Simulation summary

BEEF-vdW gives the neutral Fe_{Ni} defect in FePtNi₂ [P4/mmm] (32 atoms per supercell, pure elements as reference) (remark: doubtful: it includes the strain energy of another functional's geometry) a formation energy of 0.10 eV.